Computed values

Compound	Space group	Case	Theory	Remark	Result
Pb3Ta3C4Ge2	P3m1	-	rev-vdW-DF2	-	formation energy 0.7 eV per atom
InSb$_3$Te$_6$	R3m	-	PBE+D3(BJ)	-	formation energy -0.2 eV per atom
Br$_2$Mn$_2$O$_5$Sr$_3$	I4/mmm	-	GGA-PBEsol	-	density 5.185 g/cm³; mean nearest-neighbour distance 2.299 Å; a-axis lattice constant 3.930 Å; lattice parameter c 25.41 Å; ⟨d⟩ from the Mn site to its 5 NNs 1.957 Å
B$_5$InN$_6$	R32	-	PBE+D3(BJ)	doubtful	reciprocal of the direction-averaged inverse hole effective mass 0.750 m0
trigonal Te	P3$_1$21	-	PBEsol+D3	-	lowest optical phonon frequency at Γ (imaginary shown as negative) 70.55 cm^-1
SbTm	Fm$\bar{3}$m	-	GGA-PBE	-	density of states within about 0.2 eV of the Fermi energy 3.700 states/eV per atom; mean carrier speed at the Fermi energy 1.065 10⁵ m/s; spin polarization near the Fermi level -84.86 %; largest local spin magnetic moment μ$_{spin}$ 1.446 Bohr magnetons
MoReSe$_8$W$_2$	P3m1	at p = 4 GPa	PBE+D3(BJ)	-	density of states within about 0.4 eV of the Fermi energy 0.247 states/eV per atom
cubic perovskite O$_3$PbTi	-	-	revTPSS	-	lowest optical phonon frequency at Γ (imaginary shown as negative) -89.65 cm^-1